First-principles data

[the study of adsorption in BEEF-vdW (on RPBE's structures)] CrB-type niobium monoboride [Cmcm], (0 1 0) surface: Bayesian error estimate σ for the adsorption energy of hydrogen (BEEF-vdW) = 0.09 eV, Bayesian error estimate for the CO adsorption energy (BEEF-vdW) = 0.28 eV, BEEF-vdW ensemble uncertainty in the adsorption energy difference between H and CO = 0.28 eV
[the study of adsorption in BEEF-vdW (on RPBE's structures)] CaZr2Ir2 [I4/mmm], (001) surface: Bayesian error estimate σ for the adsorption energy of hydrogen (BEEF-vdW) = 0.06 eV
[the study of adsorption in BEEF-vdW (on RPBE's structures)] MnNi2 [P4/mmm], (113) surface, slab: large: Bayesian error estimate σ for the adsorption energy of hydrogen (BEEF-vdW) = 0.08 eV, Bayesian error estimate σ for the adsorption energy of nitrogen (BEEF-vdW) = 0.27 eV, Bayesian error estimate (BEEF-vdW) for the difference in hydrogen and nitrogen adsorption energies = 0.22 eV
[the study of adsorption in BEEF-vdW (on RPBE's structures)] Ni [Fm-3m], (111) surface, slab: large: Bayesian error estimate σ for the adsorption energy of hydrogen (BEEF-vdW) = 0.08 eV, Bayesian error estimate for the CO adsorption energy (BEEF-vdW) = 0.18 eV, BEEF-vdW ensemble uncertainty in the adsorption energy difference between H and CO = 0.13 eV
[the study of adsorption in BEEF-vdW (on RPBE's structures)] Hf4C3As [P63/mmc], (0001) surface: Bayesian error estimate σ for the adsorption energy of hydrogen (BEEF-vdW) = 0.12 eV
[the study of adsorption in BEEF-vdW (on RPBE's structures)] Ti3Ge2 [P4/mbm], (110) surface, slab: large: Bayesian error estimate σ for the adsorption energy of hydrogen (BEEF-vdW) = 0.13 eV
[the study of adsorption in BEEF-vdW (on RPBE's structures)] La4ZnTe3 [Pm-3m], (100) surface, slab: large: Bayesian error estimate σ for the adsorption energy of hydrogen (BEEF-vdW) = 0.09 eV, Bayesian error estimate σ for the adsorption energy of sulfur (BEEF-vdW) = 0.20 eV, Bayesian error estimate (BEEF-vdW) for the difference in hydrogen and sulfur adsorption energies = 0.15 eV
[the study of adsorption in BEEF-vdW (on RPBE's structures)] Al3Fe14Dy2 [R-3m], (10-11) surface: Bayesian error estimate σ for the adsorption energy of hydrogen (BEEF-vdW) = 0.07 eV, Bayesian error estimate σ for the adsorption energy of sulfur (BEEF-vdW) = 0.23 eV, Bayesian error estimate (BEEF-vdW) for the difference in hydrogen and sulfur adsorption energies = 0.25 eV
[the study of adsorption in BEEF-vdW (on RPBE's structures)] CsRh2As2 [I4/mmm], (001) surface: Bayesian error estimate σ for the adsorption energy of hydrogen (BEEF-vdW) = 0.11 eV, Bayesian error estimate σ for the adsorption energy of sulfur (BEEF-vdW) = 0.16 eV, Bayesian error estimate (BEEF-vdW) for the difference in hydrogen and sulfur adsorption energies = 0.18 eV
[the study of adsorption in BEEF-vdW (on RPBE's structures)] Zn7Mo [Fm-3m], (1 1 1) surface: Bayesian error estimate σ for the adsorption energy of hydrogen (BEEF-vdW) = 0.11 eV, Bayesian error estimate σ for the adsorption energy of chlorine (BEEF-vdW) = 0.18 eV, Bayesian error estimate (BEEF-vdW) for the difference in hydrogen and chlorine adsorption energies = 0.13 eV
[the study of adsorption in BEEF-vdW (on RPBE's structures)] iridium diboride [Pmmn], (1 1 0) surface: Bayesian error estimate σ for the adsorption energy of hydrogen (BEEF-vdW) = 0.05 eV, Bayesian error estimate for the CO adsorption energy (BEEF-vdW) = 0.22 eV, BEEF-vdW ensemble uncertainty in the adsorption energy difference between H and CO = 0.18 eV
[the study of adsorption in BEEF-vdW (on RPBE's structures)] V4AlSnC2 [P-6m2], (0001) surface: Bayesian error estimate σ for the adsorption energy of hydrogen (BEEF-vdW) = 0.10 eV, Bayesian error estimate for the OH adsorption energy (BEEF-vdW) = 0.40 eV, BEEF-vdW ensemble uncertainty in the adsorption energy difference between H and OH = 0.33 eV
[the study of adsorption in BEEF-vdW (on RPBE's structures)] ThLu3 [P63/mmc], (0001) surface: Bayesian error estimate σ for the adsorption energy of hydrogen (BEEF-vdW) = 0.10 eV
[the study of adsorption in BEEF-vdW (on RPBE's structures)] BiZr3 [I-4], (1 1 0) surface: Bayesian error estimate σ for the adsorption energy of hydrogen (BEEF-vdW) = 0.06 eV
[the study of adsorption in BEEF-vdW (on RPBE's structures)] Nb3Au [Pm-3n], (211) surface: Bayesian error estimate σ for the adsorption energy of hydrogen (BEEF-vdW) = 0.06 eV
[the study of adsorption in BEEF-vdW (on RPBE's structures)] molybdenum antimonide [Im-3m], (2 1 1) surface: Bayesian error estimate σ for the adsorption energy of hydrogen (BEEF-vdW) = 0.08 eV, Bayesian error estimate σ for the adsorption energy of chlorine (BEEF-vdW) = 0.12 eV, Bayesian error estimate (BEEF-vdW) for the difference in hydrogen and chlorine adsorption energies = 0.11 eV
[the study of adsorption in BEEF-vdW (on RPBE's structures)] rock-salt ZrC [Fm-3m], (100) surface, slab: large: Bayesian error estimate σ for the adsorption energy of hydrogen (BEEF-vdW) = 0.11 eV
[the study of adsorption in BEEF-vdW (on RPBE's structures)] Al4CoFe3 [P4/mmm], (1 0 4) surface: Bayesian error estimate σ for the adsorption energy of hydrogen (BEEF-vdW) = 0.06 eV, Bayesian error estimate σ for the adsorption energy of nitrogen (BEEF-vdW) = 0.25 eV, Bayesian error estimate (BEEF-vdW) for the difference in hydrogen and nitrogen adsorption energies = 0.22 eV
[the study of adsorption in BEEF-vdW (on RPBE's structures)] NiMn3Zr2 [R-3m], (10-11) surface: Bayesian error estimate σ for the adsorption energy of hydrogen (BEEF-vdW) = 0.08 eV, Bayesian error estimate for the CH3 adsorption energy (BEEF-vdW) = 0.18 eV, BEEF-vdW ensemble uncertainty in the adsorption energy difference between H and CH3 = 0.14 eV
[the study of adsorption in BEEF-vdW (on RPBE's structures)] FeB-type HfSi [Pnma], (210) surface: Bayesian error estimate σ for the adsorption energy of hydrogen (BEEF-vdW) = 0.06 eV
[the study of adsorption in BEEF-vdW (on RPBE's structures)] AuAs2 [C2/c], (100) surface: Bayesian error estimate σ for the adsorption energy of hydrogen (BEEF-vdW) = 0.08 eV, Bayesian error estimate for the OOH adsorption energy (BEEF-vdW) = 0.22 eV, BEEF-vdW ensemble uncertainty in the adsorption energy difference between H and OOH = 0.23 eV
[the study of adsorption in BEEF-vdW (on RPBE's structures)] Ni4Si [I4/m], (1 2 1) surface: Bayesian error estimate σ for the adsorption energy of hydrogen (BEEF-vdW) = 0.08 eV, Bayesian error estimate σ for the adsorption energy of sulfur (BEEF-vdW) = 0.18 eV, Bayesian error estimate (BEEF-vdW) for the difference in hydrogen and sulfur adsorption energies = 0.13 eV
[the study of adsorption in BEEF-vdW (on RPBE's structures)] MoTiB2 [Amm2], (0 0 1) surface: Bayesian error estimate σ for the adsorption energy of hydrogen (BEEF-vdW) = 0.09 eV, Bayesian error estimate for the CO adsorption energy (BEEF-vdW) = 0.25 eV, BEEF-vdW ensemble uncertainty in the adsorption energy difference between H and CO = 0.26 eV
[the study of adsorption in BEEF-vdW (on RPBE's structures)] GaCo4Ge3 [R3], (11-20) surface: Bayesian error estimate σ for the adsorption energy of hydrogen (BEEF-vdW) = 0.09 eV, Bayesian error estimate for the CO adsorption energy (BEEF-vdW) = 0.14 eV, BEEF-vdW ensemble uncertainty in the adsorption energy difference between H and CO = 0.10 eV
[the study of adsorption in BEEF-vdW (on RPBE's structures)] Heusler FeCo2Ge, (1 1 0) surface: Bayesian error estimate σ for the adsorption energy of hydrogen (BEEF-vdW) = 0.07 eV, Bayesian error estimate for the CH3 adsorption energy (BEEF-vdW) = 0.13 eV, BEEF-vdW ensemble uncertainty in the adsorption energy difference between H and CH3 = 0.07 eV
[the study of adsorption in BEEF-vdW (on RPBE's structures)] rock-salt titanium carbide [Fm-3m], (1 0 0) surface: Bayesian error estimate σ for the adsorption energy of hydrogen (BEEF-vdW) = 0.11 eV
[the study of adsorption in BEEF-vdW (on RPBE's structures)] InAu2Th2 [P4/mbm], (2 0 1) surface: Bayesian error estimate σ for the adsorption energy of hydrogen (BEEF-vdW) = 0.11 eV, Bayesian error estimate for the CO adsorption energy (BEEF-vdW) = 0.28 eV, BEEF-vdW ensemble uncertainty in the adsorption energy difference between H and CO = 0.21 eV
[the study of adsorption in BEEF-vdW (on RPBE's structures)] eta-Hf3N2 [R-3m], (01-15) surface: Bayesian error estimate σ for the adsorption energy of hydrogen (BEEF-vdW) = 0.11 eV
[the study of adsorption in BEEF-vdW (on RPBE's structures)] Pt8Ti [I4/mmm], (3 0 1) surface: Bayesian error estimate σ for the adsorption energy of hydrogen (BEEF-vdW) = 0.07 eV, Bayesian error estimate σ for the adsorption energy of sulfur (BEEF-vdW) = 0.24 eV, Bayesian error estimate (BEEF-vdW) for the difference in hydrogen and sulfur adsorption energies = 0.23 eV
[the study of adsorption in BEEF-vdW (on RPBE's structures)] spinel tricobalt tetrasulfide, (1 0 0) surface: Bayesian error estimate σ for the adsorption energy of hydrogen (BEEF-vdW) = 0.07 eV, Bayesian error estimate σ for the adsorption energy of sulfur (BEEF-vdW) = 0.13 eV, Bayesian error estimate (BEEF-vdW) for the difference in hydrogen and sulfur adsorption energies = 0.11 eV
[the study of adsorption in BEEF-vdW (on RPBE's structures)] dihafnium nitride [P42/mnm], (1 1 1) surface: Bayesian error estimate σ for the adsorption energy of hydrogen (BEEF-vdW) = 0.07 eV
[the study of adsorption in BEEF-vdW (on RPBE's structures)] AlFe4Zr [F-43m], (1 1 1) surface: Bayesian error estimate σ for the adsorption energy of hydrogen (BEEF-vdW) = 0.06 eV, Bayesian error estimate σ for the adsorption energy of sulfur (BEEF-vdW) = 0.12 eV, Bayesian error estimate (BEEF-vdW) for the difference in hydrogen and sulfur adsorption energies = 0.10 eV